Calculated properties

Formula  Symmetry  Theory  Result
Sr2Ga2Sn3  Cmcm  r2SCAN  mean Bader basin volume (Sr) 21.2 Å³; mean Bader basin volume (Ga) 23.7 Å³; mean Bader basin volume (Sn) 36.7 Å³
BaPt2GaSi  P4/nmm  r2SCAN  mean Bader basin volume (Ba) 22.9 Å³; mean Bader basin volume (Pt) 24.6 Å³; mean Bader basin volume (Ga) 15.4 Å³; mean Bader basin volume (Si) 13.8 Å³
tetragonal CrMn3Pt12  P4/mmm  r2SCAN  mean Bader basin volume (Cr) 9.3 Å³; mean Bader basin volume (Mn) 9.6 Å³; mean Bader basin volume (Pt) 16.7 Å³
orthorhombic Ca6Au5P  Immm  r2SCAN  mean Bader basin volume (Ca) 13.7 Å³; mean Bader basin volume (Au) 32.5 Å³; mean Bader basin volume (P) 33.1 Å³